DFT results

When N vacancy in C17H16N2 in P-1 (site 2i at 0.17 0.87 0.19) is calculated with r2SCAN+rVV10 with HSE06 band edges, the number of unpaired electrons in the +1 charge state is 0.00, the number of unpaired electrons in the 0 charge state is 1 and the number of unpaired electrons in the -1 charge state is 0.00.
We ran r2SCAN+rVV10 with HSE06 band edges on antisite Mo on the Se sublattice in 3R-molybdenum diselenide (Wyckoff position 3a (0, 0, 0.42)) and found that its number of unpaired electrons in the +1 charge state is 1, its number of unpaired electrons in the 0 charge state is 2 and its number of unpaired electrons in the -1 charge state is 3.
When the Hg vacancy in HgZnSe$_2$ in I-42d is calculated with r2SCAN+rVV10 with HSE06 band edges, the number of unpaired electrons in the +2 charge state is 0.00, the number of unpaired electrons in the 0 charge state is 0.00, the number of unpaired electrons in the -1 charge state is 1 and the number of unpaired electrons in the -2 charge state is 0.00.
When Ce incorporated on the Bi sublattice in tetragonal scheelite BVO is calculated with r2SCAN with HSE06 band edges, the number of unpaired electrons in the +1 charge state is 0.00 and the number of unpaired electrons in the 0 charge state is 1.